Computed values

| formula | symmetry | system | functional | E_surf [J/m2] |
|---|---|---|---|---|
| triclinic Ni₂Pd₄Cu₃In₃ (221) | P1̄ | without spin polarization | r2SCAN | 1.28 |